DFT results

According to GAM, a two-dimensional crystal of ordered WS1.5Te0.5 has a hole effective mass (harmonic mean over directions) of 0.564 m₀.
At the DFT-PBEsol level, hexagonal MoNi3Co2 (P-6m2) shows a magnetization M of 0.77 Bohr magnetons per atom.
At the PBEsol+DMFT level, cubic Co7Sn (Fm-3m) (+2.4% uniaxial strain along [110], other dimensions held) shows a calculated band-gap energy of 0.00 eV.
At the SOGGA11 level, VAsSiO (Pmma) (on the lattice of CrAsSiO) shows a calculated band-gap energy of 0.00 eV.